DFT results

Calculations on the 193Ir Mössbauer spectrum of LaAlIrO$_6$ in P$\bar{3}$1c with r²SCAN yield a Mössbauer quadrupole splitting of iridium of 0.75 mm/s, an EFG V$_{zz}$ (Ir) of 4.80 ×10²¹ V/m² and an EFG asymmetry (Ir) of 0.21. With r2SCAN+rVV10, we obtain for I41md TaP(001) on I4/mmm Ba2ZrS4(001) a shortest nearest-neighbor distance across the interface of 2.95 angstrom and an interfacial dipole of 0.75 eV. With r²SCAN, we obtain for Sc$_2$AuGa in P4/mmm an absolute value of the nuclear quadrupole coupling constant of gold of 21.9 MHz and a highest nuclear quadrupole resonance frequency of gold of 11.0 MHz. Calculations on Rb$_3$Pd$_2$O$_6$ in R$\bar{3}$ with HSE06 yield a theoretical energy gap of 0.62 eV. Calculations on electrons in hexagonal GeSb$_2$Te$_4$ in R$\bar{3}$m with r2SCAN with spin–orbit coupling (remark: The undoped crystal's own electrons and holes change the coefficient by 10 μV/K or more up to 10¹⁸ per cm³ at 300 K, up to 10¹⁹ at 600 K and up to 10²⁰ at 900 K, and the second set's often at heavier doping and lower temperature too. Those values, of which some even have their sign reversed, hang on the gap, and on giving electrons and holes the same relaxation time. r2SCAN usually makes a gap too narrow. HSE06 gives these bands a gap of 0.21 eV) yield an absolute Seebeck coefficient S(T = 600 K) at doping level N = 1e+18 cm⁻³ of 23 μV K⁻¹. With r2SCAN+rVV10, we obtain for the 189Os Mössbauer spectrum of Li$_2$AgOsCl$_8$ in P$\bar{1}$ a signed quadrupole coupling constant (QCC) of Os of -9.53 mm/s, an EFG V$_{zz}$ (Os) of -13.4 ×10²¹ V/m² and an EFG asymmetry (Os) of 0.30. With r2SCAN with HSE06 band edges, we obtain for the O self-interstitial (O$_{\mathrm{i}}$) in Li$_8$Ta$_2$O$_9$ in P$\bar{1}$ (growth conditions giving the lowest defect formation energy) an E$_{form}$ at the VBM (q = +2) of 0.21 eV. Calculations on HfAuZn in P63/mmc with r²SCAN yield an absolute value of the nuclear quadrupole coupling constant of gold of 420 MHz and a highest nuclear quadrupole resonance frequency of gold of 210 MHz.